Q: What does r2SCAN give for PbNbSe3 (#28)?
A: The net moment is 0.00 μB/atom.

Task: estimate the r²SCAN+U result for Co2Pt3O8 (R-3m).
Answer: net moment 0.00 μB/atom

Task: estimate the PBE0 result for Cs2LiScCl6 (#225).
Answer: net moment 0.00 μB/atom

Q: What does r2SCAN give for PtKrF6 (P-1)?
A: The net moment is 0.00 μB/atom.

Task: estimate the PBE result for AlCrO3 (#161).
Answer: net moment 0.60 μB/atom

Task: estimate the r²SCAN+D4 result for aluminium oxyfluoride (#160).
Answer: net moment 0.00 μB/atom

Task: estimate the r2SCAN result for LaNb2O6 (#51) (remark: the magnetic order is undecided).
Answer: net moment 0.05 μB/atom

Q: What does PBE give for double perovskite Ca2AlNbO6?
A: The net moment is 0.00 μB/atom.